Within r2SCAN linear response, Sc2C (discandium carbide) (P-3m1, no. 164) (transition: Néel) is found to have a mean-field T_N from linear-response exchange constants of 139 K, a Weiss temperature from linear-response exchange parameters of 41 K, an energy width of the spin-wave dispersion from a linear-response (LR) calculation of 382 meV and a spin-wave velocity (linear response) of 96.3 km s⁻¹.